First-principles data

H-terminated Si(100)-(2×1) (one H per dimer atom) vs. a-SiO2 (4.1 OH/nm²), initial uptake of PCl3 with no inhibitor, under 10 Pa of precursor
functional: transition-state theory on HSE06-D3(BJ)//r²SCAN+rVV10 (no better than guessing on published processes)
remark: r2SCAN+rVV10 missed its lab check on sticking probabilities; first steps on ideal surfaces, not a film's selectivity; one patch of a glass that a learned potential made; the limits are for a further step that takes 1 s or no time; the slab has a lower form; this approach missed its lab check on selectivity
lower limit of log10 of the uptake rate on H-terminated Si over that on SiO2 (400 °C): -1.4
lower limit of log10 of the uptake rate on H-terminated Si over that on SiO2 (500 °C): -1.3
lower limit of log10 of the uptake rate on H-terminated Si over that on SiO2 (600 °C): -1.8
upper limit of log10 of the uptake rate on H-terminated Si over that on SiO2 (400 °C): 0.4
upper limit of log10 of the uptake rate on H-terminated Si over that on SiO2 (500 °C): 0.4
upper limit of log10 of the uptake rate on H-terminated Si over that on SiO2 (600 °C): 0.4